DFT results

La3PbC (Pm-3m); LDA; bulk modulus 69 GPa
MoCu5 (R-3c); LDA; density of states within about 0.4 eV of the Fermi level 0.764 states/eV per atom
TiGeN2O (Cm), +1.5% shear strain between [001] and [010]; PBEsol (remark: doubtful); mean electron mass 1.48 electron masses
Sc3Ga2N5 (C2/m), -1.5% biaxial strain in the (001) plane; WC; hole mass (harmonic mean over directions) 0.471 m_e
SnSi7C5Ge3 (Pm), -0.75% biaxial strain in the (010) plane; PBEsol; longest distance from Ge to its first shell of neighbours 2.607 Å; strain normal to the (010) plane 0.411 %
delta′-NbN (P63/mmc), started as P63/mmc (form 2); PBE; density of states within about 0.2 eV of the Fermi level 0.204 states/eV per atom; mean Fermi velocity 4.530 10⁵ m/s; energy relative to the P63/mmc (form 1) structure -171.4 meV/atom
InGaO2, 2D sheet; r2SCAN; calculated band gap 1.15 eV
InGaPSb (P3m1), +2.4% biaxial strain in the (0001) plane, other dimensions held; LDA (remark: without LO-TO splitting); top optical phonon 323 cm⁻¹